Calculated properties

AgPt(SO4)2 (C2/m) by r2SCAN → E_f -1.0 eV atom⁻¹
Ba2HfVO6 (I4/mmm) by r2SCAN+U → modulus of elasticity in shear 107 GPa, elastic modulus 265 GPa, negative ratio of transverse to axial strain 0.24, density 7.44 g cm⁻³, bulk modulus (K) 169 GPa, universal elastic anisotropy index 0.03
SrLa2Bi2 (P4/mbm) by r2SCAN+rVV10 → volume 35 Å³ per atom
Sr2PdUO6 (C2/m) by r2SCAN shifted to the HSE06 gap → refractive index extrapolated to infinite wavelength 2.13, electronic part of the relative permittivity (εel) 4.53, n at 589 nm 2.21, zero-frequency electronic birefringence Δn(0) 0.129, birefringence (λ = 589 nm) 0.170, constringence 16
C2H5NO (R3c) by r2SCAN+rVV10 → E above hull 61 meV atom⁻¹, cohesive energy Ec 4.32 eV atom⁻¹, density 1.26 g cm⁻³
Ti2NiRhSb2 (R3m) by r2SCAN → magnetic moment per atom 0.0 μ_B/atom
VNiRuIr (Pmmm) by r2SCAN → reflectance dip wavelength 450 nm, reflectivity at the bottom of the spectral dip 68 %
Mg12In3Bi (P4/mmm) by r2SCAN → volume 23 Å³ per atom
Mn2P3 (C2/m) by r2SCAN → ħω_p 1.03 eV, RMS Fermi velocity 1.65 ×10⁵ m/s, resistivity–mean free path product (ρλ) 86.4 ×10⁻¹⁶ Ω m², plasma frequency along the direction where it is lowest 0.89 eV, largest principal value of ωp 1.15 eV, ρλ along the most favorable axis 69.2 ×10⁻¹⁶ Ω m²
RaCo(SO4)2 (P-1) by r2SCAN+U → number of electrons in occupied 3d states per Co atom 7.2, occupied Co 3d band center relative to the valence band maximum -2.22 eV, number of electrons in occupied 3p states per S atom 1.2, occupied S 3p band center relative to the valence band maximum -6.74 eV, number of electrons in occupied 2p states per O atom 5.0, occupied O 2p band center relative to the valence band maximum -3.53 eV
LiAgTcBr6 (P-31c) by r2SCAN+rVV10 → magnetic moment per atom 0.0 μ_B/atom
GaHTe (Cm) by r2SCAN+rVV10 → valence-band density-of-states effective mass 3.0 m₀, hole effective density of states (Nv) at room temperature 1.3e+20 cm^-3, energy separation between the two highest valence bands 0.41 eV
Bi3W2SbO12 (P1), 121Sb Mössbauer spectrum by r2SCAN → δ(Sb) relative to InSb -6.35 mm/s, signed quadrupole coupling constant (QCC) of Sb 15.31 mm/s, Sb-site Vzz -34.9 ×10²¹ V/m², EFG asymmetry parameter η at the Sb site 0.27
Ir3In2Sn2 (C2/m), 193Ir Mössbauer resonance by r2SCAN → mean isomer shift δ with respect to metallic iridium -0.51 mm/s
K2LiSbBr6 (R-3) by r2SCAN+rVV10 → Br-site Vzz 24.3 ×10²¹ V/m², EFG asymmetry parameter η at the Br site 0.02, modulus of the bromine nuclear quadrupole coupling e²Qq/h 181 MHz, highest nuclear quadrupole resonance frequency of bromine 90.6 MHz
Sc4Pt2ZnGa (R-3m) by r2SCAN → mean Bader basin volume V_Bader of Sc 10.9 Å³, mean Bader basin volume V_Bader of Pt 29.7 Å³, mean Bader basin volume V_Bader of Zn 19.7 Å³, mean Bader basin volume V_Bader of Ga 22.0 Å³
CrFeRh4Ga2 (P4/mmm) by r2SCAN → number of electrons in occupied 4s states per Ga atom 1.2, Ga 4s-band center vs. EF (occupied states) -7.59 eV, number of electrons in occupied 4p states per Ga atom 2.3, Ga 4p-band center vs. EF (occupied states) -4.16 eV
Pt2CrAl (P4/mmm) by r2SCAN + spin-orbit coupling → MAE/V 8.91 MJ/m³, magnetic anisotropy energy (MAE) 3.3 meV per magnetic atom
Li2UI6 (P-31c) by r2SCAN+rVV10 → energy separation to the next valence band of the same spin 0.00 eV
IrPt3 (R-3m) by r2SCAN → C_abs/V of a small sphere in water (400–700 nm) 9.3 μm²/μm³, C_abs/V of a small sphere in water (700–1350 nm) 1.6 μm²/μm³
C12H16FNO4 (P-1) by r2SCAN+rVV10 → N-site Vzz -3.52 ×10²¹ V/m², EFG asymmetry parameter η at the N site 0.85, modulus of the nitrogen nuclear quadrupole coupling e²Qq/h 1.74 MHz, highest nuclear quadrupole resonance frequency of nitrogen 1.68 MHz, F-site Vzz 27.6 ×10²¹ V/m², EFG asymmetry parameter η at the F site 0.14
Sc6SnGe2Se3 (C2/m) by r2SCAN → average partial charge on scandium by Bader partitioning 1.60 e, average partial charge on tin by Bader partitioning -1.59 e, average partial charge on germanium by Bader partitioning -1.88 e, average partial charge on selenium by Bader partitioning -1.42 e
CsHS3 (P2_1) by r2SCAN+rVV10 shifted to the HSE06 gap → refractive index extrapolated to infinite wavelength 1.96, electronic part of the relative permittivity (εel) 3.84, n at 589 nm 2.04, zero-frequency electronic birefringence Δn(0) 0.140, birefringence (λ = 589 nm) 0.166, constringence 15
Dy3Ir4Ge13 (Pm-3n) by r2SCAN → mean Bader basin volume V_Bader of Dy 15.7 Å³, mean Bader basin volume V_Bader of Ir 20.6 Å³, mean Bader basin volume V_Bader of Ge 17.8 Å³